When defect chalcopyrite manganese thiogallate is calculated with r2SCAN, the conduction-band effective mass is 2.80 m_e.
We ran r2SCAN on BrH₅Sr₃ in Cmcm, #63 and found that its conduction-band effective mass is 0.79 m_e.
When O₅TeTh in C2/c, #15 is calculated with r2SCAN, the conduction-band effective mass is 0.52 m_e.
We ran r2SCAN on Ba2YbTaO6 in Fm-3m and found that its conduction-band effective mass is 13.00 m_e.
When As₄Ca₂CeHf in P2/m, #10 is calculated with r2SCAN, the conduction-band effective mass is 0.61 m_e.
We ran r2SCAN+rVV10 on lanthanum(III) selenide (La₂Se₃) in P3̄m1, #164 and found that its conduction-band effective mass is 0.83 m_e.
We ran r2SCAN on AgZn3GaS5 in P1 and found that its conduction-band effective mass is 0.21 m_e.
We ran r2SCAN+rVV10 on C16H12BClN2 in P21 and found that its conduction-band effective mass is 4.10 m_e.
When BrInS₂Sn in P2₁/m, #11 is calculated with r2SCAN+rVV10, the conduction-band effective mass is 0.49 m_e.
When BeBr₄Cs₂ in P2₁/m, #11 is calculated with r2SCAN+rVV10, the conduction-band effective mass is 0.36 m_e.
We ran r2SCAN+rVV10 on C17H14O6 in P-1 and found that its conduction-band effective mass is 15.00 m_e.
When calcium gallium germanium garnet (Ca₃Ga₂Ge₃O₁₂) in Ia3̄d, #230 is calculated with r2SCAN, the conduction-band effective mass is 0.36 m_e.
We ran r2SCAN+U on K2CdFeF6 in I4/mmm and found that its conduction-band effective mass is 0.53 m_e.
We ran r2SCAN+rVV10 on BaBr₄Li₂ in I4̄2d, #122 and found that its conduction-band effective mass is 0.39 m_e.
We ran r2SCAN on CdO₇P₂Rb₂ in P2₁/c, #14 and found that its conduction-band effective mass is 0.55 m_e.
We ran r2SCAN on KP₃Zn₄ in R3̄m, #166 and found that its conduction-band effective mass is 0.35 m_e.
We ran r2SCAN on Ge₂Li₄MgS₇ in Cc, #9 and found that its conduction-band effective mass is 1.70 m_e.
When As₂BRb₃ in C2/c, #15 is calculated with r2SCAN+rVV10, the conduction-band effective mass is 0.53 m_e.
We ran r2SCAN+U on Ag₃CrF₆ in R3̄c, #167 and found that its conduction-band effective mass is 0.55 m_e.
We ran r2SCAN on CsNpO₆V in Imma, #74 and found that its conduction-band effective mass is 0.85 m_e.
When MnB12H12 in C2/m is calculated with r2SCAN+rVV10, the conduction-band effective mass is 5.20 m_e.
We ran r2SCAN+rVV10 on AgGaGe₂Se₆ in Cc, #9 and found that its conduction-band effective mass is 1.30 m_e.
When lead titanate (PbTiO₃) in Cc, #9 is calculated with r2SCAN, the conduction-band effective mass is 0.95 m_e.
We ran r2SCAN+rVV10 on Cs₂O₅Rb₂Sb₂ in Cm, #8 and found that its conduction-band effective mass is 1.60 m_e.